[rev-vdW-DF2] subsurface interstitial O under the Ru(10-10) surface, the most weakly bound atom of an adsorbed layer of 14.4 O atoms/nm² (10 per cell), with the others left on the surface, most stable site 2.15 to 4.3 Å deep (remark: this method missed its lab check on pure metals; reference state: metastable, as a structure with a displaced host atom lies lower): energy relative to the O adatom = 0.93 eV